Calculated properties

Task: estimate the DFT (r2SCAN) result for Pd5Ti3 in Ibam.
Answer: unscreened plasma energy of free electrons 2.59 eV, least unscreened plasma energy over polarisations 2.31 eV, lowest plasmon 10.58 eV, sunlight absorbed by an opaque piece 46 %, daylight through a 10 nm film 19 % and width of hyperbolic range 0.00 eV

Task: estimate the DFT (r2SCAN) result for ZnVLa2N in P4/mmm.
Answer: unscreened plasma energy of free electrons 2.93 eV, least unscreened plasma energy over polarisations 2.85 eV, lowest plasmon 11.98 eV, sunlight absorbed by an opaque piece 45 %, daylight through a 10 nm film 24 % and width of hyperbolic range 0.00 eV

Q: What does DFT (r2SCAN) give for Ni5ScSi2 in Immm?
A: The unscreened plasma energy of free electrons is 3.24 eV, the least unscreened plasma energy over polarisations is 3.06 eV, the lowest plasmon is 18.38 eV, the plasmonic quality −ε1/ε2 at 633 nm is 0.40, the sunlight absorbed by an opaque piece is 39 % and the daylight through a 10 nm film is 28 %.

Task: estimate the DFT (r2SCAN) result for NbTaSi4 in C2/m.
Answer: unscreened plasma energy of free electrons 5.57 eV, least unscreened plasma energy over polarisations 4.80 eV, lowest plasmon 20.46 eV, sunlight absorbed by an opaque piece 47 %, daylight through a 10 nm film 23 % and width of hyperbolic range 0.00 eV

Q: What does DFT (r2SCAN) give for Al6GaMg in Amm2?
A: The unscreened plasma energy of free electrons is 9.89 eV, the least unscreened plasma energy over polarisations is 9.65 eV, the lowest plasmon is 15.06 eV, the plasmonic quality −ε1/ε2 at 633 nm is 1.5, the sunlight absorbed by an opaque piece is 11 % and the daylight through a 10 nm film is 7 %.

Task: estimate the DFT (r2SCAN) result for AlMnV6 in Pm-3.
Answer: unscreened plasma energy of free electrons 2.40 eV, lowest plasmon 20.06 eV, plasmonic quality −ε1/ε2 at 633 nm 0.31, sunlight absorbed by an opaque piece 34 %, daylight through a 10 nm film 17 % and mean interband ε2 from 800 to 2500 nm 72

Q: What does DFT (r2SCAN) give for Sc5SeS4 in R-3m?
A: The unscreened plasma energy of free electrons is 4.92 eV, the least unscreened plasma energy over polarisations is 4.02 eV, the lowest plasmon is 2.77 eV, the width of clear window above plasmon is 0.52 eV, the plasmonic quality −ε1/ε2 at 633 nm is 2.0 and the sunlight absorbed by an opaque piece is 30 %.

Task: estimate the DFT (r2SCAN) result for AlMo6W5 in Immm.
Answer: unscreened plasma energy of free electrons 4.19 eV, least unscreened plasma energy over polarisations 3.69 eV, sunlight absorbed by an opaque piece 37 %, daylight through a 10 nm film 17 %, width of hyperbolic range 0.00 eV and mean interband ε2 from 800 to 2500 nm 49

Q: What does DFT (r2SCAN) give for AgRb2Cl2F2 in I4/mmm?
A: The unscreened plasma energy of free electrons is 1.60 eV, the least unscreened plasma energy over polarisations is 0.28 eV, the lowest plasmon is 1.49 eV, the interband onset is 0.38 eV, the width of clear window above plasmon is 6.68 eV and the sunlight absorbed by an opaque piece is 81 %.

Task: estimate the DFT (r2SCAN) result for Al6Au2Pd in Immm.
Answer: unscreened plasma energy of free electrons 7.73 eV, least unscreened plasma energy over polarisations 7.64 eV, lowest plasmon 2.46 eV, width of clear window above plasmon 0.00 eV, plasmonic quality −ε1/ε2 at 633 nm 4.5 and sunlight absorbed by an opaque piece 23 %

Q: What does DFT (r2SCAN) give for AgSc3C in R-3c?
A: The unscreened plasma energy of free electrons is 2.17 eV, the least unscreened plasma energy over polarisations is 1.90 eV, the lowest plasmon is 13.21 eV, the sunlight absorbed by an opaque piece is 55 %, the daylight through a 10 nm film is 26 % and the width of hyperbolic range is 0.00 eV.

Q: What does DFT (r2SCAN) give for AuAgYLa in F-43m?
A: The unscreened plasma energy of free electrons is 4.49 eV, the lowest plasmon is 11.48 eV, the plasmonic quality −ε1/ε2 at 633 nm is 0.45, the sunlight absorbed by an opaque piece is 40 %, the daylight through a 10 nm film is 44 % and the mean interband ε2 from 800 to 2500 nm is 30.

Q: What does r²SCAN+rVV10 give for RhY4Te2S in P2/m?
A: The unscreened plasma energy of free electrons is 2.76 eV, the least unscreened plasma energy over polarisations is 2.35 eV, the lowest plasmon is 15.14 eV, the sunlight absorbed by an opaque piece is 61 %, the daylight through a 10 nm film is 46 % and the width of hyperbolic range is 0.00 eV.

Q: What does DFT (r2SCAN) give for AgPt5Sc4 in P4/mmm?
A: The unscreened plasma energy of free electrons is 5.38 eV, the least unscreened plasma energy over polarisations is 3.41 eV, the lowest plasmon is 11.64 eV, the plasmonic quality −ε1/ε2 at 633 nm is 0.15, the sunlight absorbed by an opaque piece is 42 % and the daylight through a 10 nm film is 37 %.

Task: estimate the DFT (r2SCAN) result for ZnMgCa in Pnma.
Answer: unscreened plasma energy of free electrons 4.52 eV, least unscreened plasma energy over polarisations 3.85 eV, lowest plasmon 10.80 eV, plasmonic quality −ε1/ε2 at 633 nm 1.8, sunlight absorbed by an opaque piece 22 % and daylight through a 10 nm film 39 %

Q: What does DFT (r2SCAN) give for Zr4CoP in P4/mcc?
A: The unscreened plasma energy of free electrons is 2.74 eV, the least unscreened plasma energy over polarisations is 2.32 eV, the lowest plasmon is 17.63 eV, the plasmonic quality −ε1/ε2 at 633 nm is 0.02, the sunlight absorbed by an opaque piece is 40 % and the daylight through a 10 nm film is 22 %.

Task: estimate the DFT (r2SCAN) result for Y3Ca4S8 in C2/m.
Answer: unscreened plasma energy of free electrons 2.62 eV, least unscreened plasma energy over polarisations 2.09 eV, lowest plasmon 1.31 eV, interband onset 3.58 eV, width of clear window above plasmon 2.27 eV and sunlight absorbed by an opaque piece 76 %

Q: What does DFT (r2SCAN) give for Ga2Ru2La in I4/mmm?
A: The unscreened plasma energy of free electrons is 3.62 eV, the least unscreened plasma energy over polarisations is 2.89 eV, the lowest plasmon is 14.16 eV, the plasmonic quality −ε1/ε2 at 633 nm is 0.08, the sunlight absorbed by an opaque piece is 38 % and the daylight through a 10 nm film is 17 %.

Q: What does DFT (r2SCAN) give for Au6Cu5Sc in Cmmm?
A: The unscreened plasma energy of free electrons is 5.78 eV, the least unscreened plasma energy over polarisations is 5.32 eV, the plasmonic quality −ε1/ε2 at 633 nm is 0.49, the sunlight absorbed by an opaque piece is 30 %, the daylight through a 10 nm film is 29 % and the width of hyperbolic range is 0.00 eV.

Q: What does DFT (r2SCAN) give for La2NS in R-3m?
A: The unscreened plasma energy of free electrons is 3.94 eV, the least unscreened plasma energy over polarisations is 3.71 eV, the lowest plasmon is 1.84 eV, the interband onset is 0.40 eV, the width of clear window above plasmon is 0.00 eV and the sunlight absorbed by an opaque piece is 57 %.

Q: What does DFT (r2SCAN) give for MnAgSe2 in P-3m1?
A: The unscreened plasma energy of free electrons is 2.86 eV, the least unscreened plasma energy over polarisations is 2.48 eV, the lowest plasmon is 17.25 eV, the sunlight absorbed by an opaque piece is 58 %, the daylight through a 10 nm film is 60 % and the width of hyperbolic range is 0.00 eV.

Task: estimate the DFT (r2SCAN) result for Bi3SrBa4O12 in C2/m.
Answer: unscreened plasma energy of free electrons 1.83 eV, least unscreened plasma energy over polarisations 0.11 eV, lowest plasmon 1.01 eV, interband onset 1.86 eV, width of clear window above plasmon 0.86 eV and sunlight absorbed by an opaque piece 79 %

Q: What does DFT (r2SCAN) give for Mg2Zn15Al2 in R-3m?
A: The unscreened plasma energy of free electrons is 5.55 eV, the lowest plasmon is 12.47 eV, the plasmonic quality −ε1/ε2 at 633 nm is 0.73, the sunlight absorbed by an opaque piece is 21 %, the daylight through a 10 nm film is 9 % and the width of hyperbolic range is 0.00 eV.

Task: estimate the DFT (r2SCAN) result for CuRh2Mg in P4/mmm.
Answer: unscreened plasma energy of free electrons 5.88 eV, lowest plasmon 15.83 eV, plasmonic quality −ε1/ε2 at 633 nm 0.53, sunlight absorbed by an opaque piece 31 %, daylight through a 10 nm film 29 % and width of hyperbolic range 0.00 eV